## sapphire (aluminium oxide), Al-site Hf adjacent to Al-site Hf, charge -2, atom: O with 2 Al at 1.72 to 1.84 Å and 2 Hf at 2.02 Å, 2.0 Å from the defect
r2SCAN ΔSCF results
remark: such values missed their lab check
O 1s core-level shift (CLS) referenced to the ideal bulk crystal: -1.54 eV
initial-state contribution to the O 1s core-level shift relative to the perfect crystal: -1.28 eV
core-hole screening component of the oxygen 1s XPS chemical shift vs. the defect-free crystal: -0.26 eV

## α-cristobalite SiO2(101) surface with 4.9 single silanol groups per nm², O atom (in C4H13N2O3Si; bonded to H and O; accepting an H bond from O, donating an H bond to O) of the adsorbed product of the step O-SiH(NMe2)2* + O3 → O-SiH(NMe2)(NMeCH2-OOOH)* (earlier: SiH(NMe2)3 binds at O-H and loses NMe2 as HNMe2), surface coverage 0.61 nm⁻²
HSE06 ΔSCF on r2SCAN+rVV10 geometries results
remark: not checked against measurements; the product may have lower forms; less sure, as electrons probably drifted into a level that the hole pulls down
O 1s binding energy shift relative to O bonded to O in gas-phase O3: -2.18 eV

## amorphous SiO2/amorphous InGaZnO4 heterostructure, O atom (bonded to 2 Ga at 1.82 to 1.88 Å and 1 Zn at 1.94 Å; 2.8 Å from the defect's centre; 5.6 Å into the amorphous InGaZnO4 from the interface) at an O vacancy with added F (charge +1; 6.4 Å into the amorphous InGaZnO4 from the interface) in a stack
r2SCAN ΔSCF on HSE06 geometries results
remark: atoms' shifts narrowly missed their lab check; one small model of the interface
O 1s CLS vs. the same atom with the defect absent: 0.80 eV

## nitrided SiO2 on the polar faces of 4H-SiC, O atom (bonded to 2 Si at 1.63 to 1.64 Å with an angle of 119°; 3.6 Å from the defect's centre; 0.9 Å into the amorphous SiO2 from the interface at the Si face (0001) of 4H-SiC) at interstitial H (charge -1; 3.1 Å into the amorphous SiO2 from the interface at the Si face (0001) of 4H-SiC) in a stack
HSE06 ΔSCF results
remark: atoms' shifts narrowly missed their lab check; one small model of the interface
O 1s CLS vs. the same atom with the defect absent: -0.42 eV

## amorphous HfO2/monolayer WSe2 stack, O atom (bonded to 2 Hf at 1.97 to 1.98 Å with an angle of 106°; 3.4 Å from the defect's centre; 1.9 Å into the amorphous HfO2 from the interface) at an O vacancy with added F (charge +1; 0.5 Å into the amorphous HfO2 from the interface) in a stack
r2SCAN ΔSCF on HSE06+D3(BJ) geometries results
remark: atoms' shifts narrowly missed their lab check; one small model of the interface; includes a wider rearrangement of the stack; atoms move off their sites
ΔBE(O 1s) vs. the interior mean of defect-free amorphous HfO2: -0.80 eV

## clean Rh(111), O atom (in C5H7O2; bonded to C, and to Rh of the surface) of the adsorbed product of the step Cu(acac)2 → Cu(acac)* + acac*, surface coverage 1.01 nm⁻²
PBEsol ΔSCF on r2SCAN+rVV10 geometries results
remark: not checked against measurements; the product may have lower forms
O 1s BE shift from O with 2 bonded H neighbors in H2O vapor (WF of the adsorbate-free surface added): -4.25 eV

## amorphous In-Ga-Zn oxide (In:Ga:Zn = 2:3:1), O atom (of a hydroxyl; neighbours Ga at 2.01 Å (which has 5 O), In at 2.18 Å (6 O), In at 2.38 Å (6 O); H at 0.972 Å; 0.97 Å from the defect) at interstitial H (charge +1; as a hydroxyl; nearest metals Ga at 2.5 Å, In at 2.6 Å, In at 2.8 Å, In at 2.8 Å and In at 3.1 Å)
LAK ΔSCF on r2SCAN geometries results
remark: a learned potential made the glass; without the cell's charged background, about 0.2 eV higher per unit of positive charge
O 1s XPS binding energy shift vs. the mean over O atoms in the defect-free film: 1.62 eV

## amorphous InGaO_x (In/Ga = 3/1), O atom (of a hydroxyl; neighbours Ga at 2.05 Å (which has 6 O), In at 2.15 Å (6 O); H at 0.973 Å; 0.97 Å from the defect) at interstitial H (charge +1; as a hydroxyl; nearest metals Ga at 2.2 Å, In at 2.6 Å, In at 3.0 Å, Ga at 3.1 Å and In at 3.2 Å)
r2SCAN ΔSCF results
remark: a learned potential made the glass; without the cell's charged background, about 0.2 eV higher per unit of positive charge
O 1s XPS binding energy shift vs. the mean over O atoms in the defect-free film: 1.46 eV

## a-HfO2/a-SiO2 MIM structure (TiN(001) electrodes, added O dose of 1.7 × 10¹⁴ atoms/cm²), O atom (bonded to 2 Si at 1.61 to 1.65 Å with an angle of 144°; 2.7 Å from the defect's centre; 4.7 Å into the amorphous SiO2 from the electrode's outer plane) at N on O's site (2.1 Å into the amorphous SiO2 from the electrode's outer plane) in a stack
PBEsol ΔSCF on r2SCAN geometries results
remark: atoms' shifts narrowly missed their lab check; one small model of the interface; the stack has a lower, rebuilt form
O 1s CLS vs. the same atom with the defect absent: -0.36 eV
initial-state component of the O 1s CLS vs. the same atom in the defect-free cell: -0.22 eV
final-state contribution to the O 1s core-level shift relative to the same atom without the defect: -0.14 eV

## amorphous Al2O3 on amorphous InGaZn4O7, O atom (bonded to 2 Al at 1.78 to 1.92 Å and 2 Zn at 2.02 to 2.15 Å; 2.7 Å from the defect's centre; 0.2 Å into the amorphous Al2O3 from the interface) at an O vacancy with added F (charge +1; 2.1 Å into the amorphous Al2O3 from the interface) in a stack
r2SCAN ΔSCF on HSE06 geometries results
remark: atoms' shifts narrowly missed their lab check; one small model of the interface
O 1s CLS vs. the same atom with the defect absent: 0.54 eV

## amorphous In-Ga oxide (In:Ga = 1:5), O atom (neighbours Ga at 1.83 Å (which has 4 O), Ga at 1.86 Å (4 O), In at 2.27 Å (5 O); 3.31 Å from the defect) at an O vacancy (charge 0; the missing O was bonded to 3 Ga; nearest metals Ga at 1.7 Å, Ga at 2.2 Å, Ga at 2.2 Å, Ga at 3.4 Å and Ga at 3.5 Å)
LAK ΔSCF on r2SCAN geometries results
remark: not checked against measurements; a learned potential made the glass; includes a lasting rearrangement of the glass
O 1s XPS binding energy shift vs. the mean over O atoms in the defect-free film: 0.27 eV

## amorphous InZnO_x (In/Zn = 1/2), O atom (neighbours Zn at 1.96 Å (which has 4 O), Zn at 2.09 Å (4 O), Zn at 2.10 Å (4 O), In at 2.21 Å (5 O); 3.03 Å from the defect) at an O vacancy (charge +2; the missing O was bonded to 4 Zn; nearest metals Zn at 2.0 Å, Zn at 2.4 Å, Zn at 2.8 Å, Zn at 2.8 Å and Zn at 3.1 Å)
r2SCAN ΔSCF results
remark: not checked against measurements; a learned potential made the glass; includes a lasting rearrangement of the glass; without the cell's charged background, about 0.2 eV higher per unit of positive charge
O 1s XPS binding energy shift vs. the mean over O atoms in the defect-free film: 0.32 eV

## hydroxylated w-ZnO(0001) with a bridging OH coverage of 5.6 nm⁻², O atom (in HOZn; bonded to H and Zn, and to Zn of the surface) of the adsorbed product of the step O-ZnEt* + OH → O-Zn(OH)* + Et (earlier: ZnEt2 binds at O-H and loses Et as C2H6), surface coverage 0.92 nm⁻²
HSE06 ΔSCF on r2SCAN+rVV10 geometries results
remark: not checked against measurements; the slab has an unscreened polarization field; the product may have lower forms
O 1s chemical shift referenced to the oxygen atom bonded to 2 H in the free H2O molecule: -5.10 eV

## amorphous GaZnO_x (Ga/Zn = 1/2), O atom (neighbours Ga at 1.83 Å (which has 4 O), Zn at 1.88 Å (4 O), Zn at 1.92 Å (4 O); 3.75 Å from the defect) at an O vacancy (charge +2; the missing O was bonded to 1 Ga and 2 Zn; nearest metals Zn at 2.4 Å, Ga at 2.4 Å, Zn at 3.0 Å, Zn at 3.2 Å and Zn at 3.5 Å)
r2SCAN ΔSCF results
remark: not checked against measurements; a learned potential made the glass; without the cell's charged background, about 0.2 eV higher per unit of positive charge
O 1s XPS binding energy shift vs. the mean over O atoms in the defect-free film: -0.48 eV

## amorphous InGaZnO4 with 6.9 OH per nm², O atom (in C3H10NOSn; bonded to H and Sn, and to Ga of the surface) of the adsorbed product of the step O-SnMe(NMe2)2* + H2O → O-SnMe(NMe2)(OH)* + HNMe2 (earlier: SnMe(NMe2)3 binds at O-H and loses NMe2 as HNMe2), coverage 0.86 per nm²
r2SCAN ΔSCF on r2SCAN+rVV10 geometries results
remark: not checked against measurements; one small patch, and a learned potential made the glass; the surface is metastable, as it has a lower form; the product may have lower forms
O 1s chemical shift referenced to the oxygen atom bonded to 2 H in the free H2O molecule: -3.49 eV
O 1s XPS shift due to initial-state effects, relative to O with 2 bonded H neighbors in H2O vapor: 0.01 eV
O 1s final-state shift (screening part only) vs. O bonded to 2 H in H2O(g): -3.50 eV

## MgO (magnesia) in Fm-3m, Mg-site Pt, charge -2, atom: O with 4 Mg at 1.90 to 2.13 Å and 1 Pt at 2.03 Å, 2.0 Å from the defect
r2SCAN ΔSCF results
remark: such values missed their lab check
O 1s core-level shift (CLS) referenced to the ideal bulk crystal: -1.37 eV
initial-state contribution to the O 1s core-level shift relative to the perfect crystal: -1.03 eV
core-hole screening component of the oxygen 1s XPS chemical shift vs. the defect-free crystal: -0.34 eV